Simulation summary

formula	symmetry	method	result
hafnium manganese selenide HfMnSe4	#12	optPBE-vdW	volume 24.3 Å³ per atom
Zr-Ir-Co compound Zr2IrCo	#123	PBEsol+SOC	magnetic moment 0.30 μB per atom